r²SCANh run on Gd1 O1 Si1 [C2/m], +1% uniaxial strain along [11-20] (remark: doubtful: the k-points may have missed a band edge, or a crossing of bands) finished: calculated band gap E_g = 1.22 eV
DFT-HSE06 run on Al2 As3 Ga2 Sb1 [Amm2] finished: calculated band gap E_g = 0.88 eV